Calculated properties

Compound, Space group, System, Method, Result
IrWO₆, "P2₁/c, #14", at T = 300 K, DFT-r2SCAN, size of cubic forces relative to harmonic forces in per cent for classical thermal motion 14; 4ph percentage of the scattering rate of heat-carrying modes 7; percentage of lattice thermal conductivity from wave-like tunnelling 5
MgCd₄Se₅, "I-4, #82", -, r²SCAN and r²SCAN+rVV10, "ω_LO,max 296 1/cm"